crystal & case & theory & remark & excess energy over the bulk monoclinic (P21/c) polymorph and free H$_{2}$O molecules at 0 K [meV per cation] & ΔE$_{bulk}$ of the parent phase relative to the m-phase (P21/c) [meV per cation] \\
\hline
free-standing (101) slab of nonpolar orthorhombic (Pbcn) HfO$_{2}$ with 8 cation layers & indexed on a 4.9 × 5.7 × 5.2 Å cell, with 2 H2O taken up on each face per 41 Å² cell & one-shot HSE06 on r2SCAN+rVV10 orbitals and geometries & not checked against measurements & 175.0 & 65.4 \\